Computed values

Formula & Case & Functional & Remark & Result \\
\hline
interstitial H near the a-La$_{2}$O$_{3}$/a-SiO$_{2}$ interface & 4.2 Å into the amorphous SiO2 from interface 1, bonded to 1 O at charge +1, bonded to 1 Si at charge -1 & HISS & one site in one model; a metastable level in HSE06; its depth differs with its charge; the same calculation in HSE06 missed its lab check & transition level above valence band of amorphous La2O3 (0/-1) 2.52 eV \\
missing O atom near the interface of amorphous La$_{2}$O$_{3}$ with amorphous HfO$_{2}$ & 3.2 Å into the amorphous HfO2 from interface 2, at a site bonded to 3 Hf & DFT-HSE06 & one site in one model; a metastable level; not converged with the cell's size; a lower structure may be missing; this method missed its lab check & transition level above valence band of amorphous La2O3 (+2/+1) 3.47 eV; transition level below conduction band of amorphous La2O3 (+2/+1) 1.25 eV; transition level above valence band of amorphous HfO2 (+2/+1) 4.22 eV; transition level below conduction band of amorphous HfO2 (+2/+1) 1.33 eV \\